First-principles data

CaB$_{2}$Se$_{4}$ [No. 66], in the unit cell of CaB$_{2}$S$_{4}$ / HISS+SOC / theoretical minimum direct band gap 2.352 eV
TiSi4C5 [I-4], +2.4% biaxial strain in the (001) plane / r²SCAN / theoretical minimum direct band gap 2.408 eV
AgCd2AlS4 [I-42m] / vdW-DF3-opt1 / theoretical minimum direct band gap 1.230 eV
cubic CaSiO3 perovskite [Pm-3m], +3% biaxial strain in the (110) plane / HSE / theoretical minimum direct band gap 5.948 eV / energy difference ΔE with respect to the unstrained lattice 27.02 meV atom⁻¹ / mean biaxial stress (tension positive) 15.07 GPa
ZnGeP2 [P-4m2], +2% biaxial strain in the (001) plane / HSE / theoretical minimum direct band gap 1.011 eV [observed: unstrained ZnGeP2 (chalcopyrite, I-42d): smallest direct gap 2.34 eV (298 K, at Gamma)]
MgZn$_{3}$S$_{2}$Se$_{2}$ [No. 160] / HSEsol / theoretical minimum direct band gap 0.910 eV
CsBi$_{2}$F$_{7}$ [No. 65], ε = +1.5% along [001], all other strain components zero / optB88-vdW / theoretical minimum direct band gap 3.663 eV
SrO2 [Cmcm], +0.75% uniaxial strain along [001] / TM (remark: doubtful: it relaxed to a cell whose proportions differ from the given one's by over 8%) / theoretical minimum direct band gap 2.749 eV